Computed values

Calculations on a free-standing (011) film of 8 cation layers cut from polar orthorhombic (Pca21) ZrO2 (polar axis c, at -1.5% biaxial strain, bare, faces named by its polarization as cut) with r²SCAN+rVV10 (remark: not checked against measurements) yield a ΔE_bulk of the parent crystal at the same strain vs. the strain-free m-phase (P21/c) of 52.6 meV per cation.

With PBEsol on r²SCAN+rVV10 geometries, we obtain for a freestanding (101)-oriented tetragonal HfO2 (P42/nmc) thin film with a thickness of 5 cation layers (hkl for a 3.6 × 3.6 × 5.2 Å cell, ε_biax = +1.5%, bare) (remark: not checked against measurements) a ΔE_bulk of the parent crystal at the same strain vs. the strain-free m-phase (P21/c) of 144.7 meV per cation.

Calculations on a free-standing (100) film of 6 cation layers cut from antipolar orthorhombic (Pbca) Hf0.5Zr0.5O2 (indexed on a 10.0 × 5.2 × 5.1 Å cell, Hf and Zr in alternate planes, at -3% biaxial strain, bare) with LDA on r²SCAN+rVV10 geometries (remark: not checked against measurements) yield a ΔE_bulk of the parent crystal at the same strain vs. the strain-free m-phase (P21/c) of 62.4 meV per cation.